Q: What does r2SCAN+rVV10 give for Rb2KYBr6 (space group P42/m)?
A: The energy above competing phases is -1 meV/atom.

Q: What does r2SCAN+rVV10 give for PdTeS (space group P21)?
A: The energy above competing phases is 52 meV/atom.

Q: What does DFT (r2SCAN) give for UIr2Be2 (space group I4/mmm)?
A: The energy above competing phases is 190 meV/atom.

Q: What does r2SCAN+rVV10 give for (ClO2F)(ClF) (space group P1)?
A: The energy above competing phases is 36 meV/atom.

Task: estimate the DFT (r2SCAN) result for NaLiY2O4 (space group Pmma).
Answer: energy above competing phases 24 meV/atom

Q: What does r2SCAN+U+rVV10 give for Mn7S2Cl10 (space group P-3m1)?
A: The energy above competing phases is 2 meV/atom.

Q: What does hybrid DFT (HSE06) give for magnesium pyrosulfate (MgS2O7) (space group C2)?
A: The energy above competing phases is 32 meV/atom.

Q: What does DFT (r2SCAN) give for LiCaBO3 (space group P-6c2)?
A: The energy above competing phases is 40 meV/atom.

Q: What does DFT (r2SCAN) give for NaTlS2 (space group P63/mmc)?
A: The energy above competing phases is 33 meV/atom.

Task: estimate the r2SCAN+U result for Mn2F5 (space group C2/m).
Answer: energy above competing phases 9 meV/atom

Task: estimate the r2SCAN+rVV10 result for tantalum pentafluoride (TaF5) (space group I4/mmm).
Answer: energy above competing phases 109 meV/atom

Task: estimate the r2SCAN+rVV10 result for Na(HF)2F·H2O (space group C2221).
Answer: energy above competing phases 37 meV/atom

Task: estimate the HSEsol result for Ba3Ca3P2S4 (space group P-62m).
Answer: energy above competing phases 128 meV/atom

Q: What does r2SCAN+D4 give for N2S3O (space group P1)?
A: The energy above competing phases is 407 meV/atom.

Task: estimate the r2SCAN+rVV10 result for MgAu6Sb (space group P4/mmm).
Answer: energy above competing phases 55 meV/atom and states at Fermi level 0.26 per eV per atom

Task: estimate the r2SCAN+D4 result for SiPH6I (space group Cm).
Answer: energy above competing phases 16 meV/atom

Task: estimate the r2SCAN+U result for Na3Cr5O8 (space group R-3m).
Answer: energy above competing phases 33 meV/atom

Task: estimate the r2SCAN+rVV10 result for 1T-manganese dioxide.
Answer: energy above competing phases 91 meV/atom

Q: What does r2SCAN+rVV10 give for LuBiSe3 (space group Pnma)?
A: The energy above competing phases is 91 meV/atom.

Q: What does r2SCAN+rVV10 give for calcium hexafluorozirconate (CaZrF6) (space group P21/m)?
A: The energy above competing phases is -7 meV/atom.

Q: What does DFT (r2SCAN) give for Zr15O2 (space group P-3)?
A: The energy above competing phases is 49 meV/atom and the states at Fermi level is 1.03 per eV per atom.

Q: What does r2SCAN+rVV10 give for Ca2BC2N2(CN) (space group P1)?
A: The energy above competing phases is 549 meV/atom.

Q: What does r2SCAN+U give for LiFe2AsO6 (space group Pmn21)?
A: The energy above competing phases is 12 meV/atom.

Task: estimate the DFT (r2SCAN) result for Hf2SnO6 (space group Pbcn).
Answer: energy above competing phases 28 meV/atom

Task: estimate the r2SCAN+rVV10 result for Mg5N2TeCl2 (space group I4/mmm).
Answer: energy above competing phases 92 meV/atom

Task: estimate the r2SCAN+rVV10 result for LiAgCl2 (space group P63mc).
Answer: energy above competing phases 28 meV/atom

Task: estimate the r2SCAN+rVV10 result for Mg2CdAs2 (space group Cm).
Answer: energy above competing phases 39 meV/atom and cohesive energy 2.75 eV/atom

Q: What does r2SCAN+rVV10 give for K2AgCuO4 (space group Amm2)?
A: The energy above competing phases is 27 meV/atom.

Q: What does DFT (r2SCAN) give for NaNpGeO6 (space group P312)?
A: The energy above competing phases is 213 meV/atom.

Task: estimate the DFT (PBE) result for NpOsPt (space group Cm).
Answer: energy above competing phases 42 meV/atom and states at Fermi level 2.29 per eV per atom

Task: estimate the HSEsol result for BaSrI4 (space group Pca21).
Answer: energy above competing phases 19 meV/atom

Task: estimate the r2SCAN+rVV10 result for Rb2Tl8S5 (space group I422).
Answer: energy above competing phases 25 meV/atom